Calculated properties

compound, symmetry, functional, result
ordered Ga0.6Al0.4Sb0.2As0.8, "Cm, #8", r2SCAN+rVV10, mean mass of the heavier carrier 0.29 mₑ
K2TeBr2Cl4, "I4/m, #87", r2SCAN+rVV10, energy of formation -1.40 eV/atom
NaZnVO4, "I-4, #82", DFT-r2SCAN, density 3.17 g/cm³; energy above competing phases 19 meV/atom; cohesive energy 4.89 eV/atom
L12 TiRh3, -, DFT-r2SCAN, net moment 0.00 μB/atom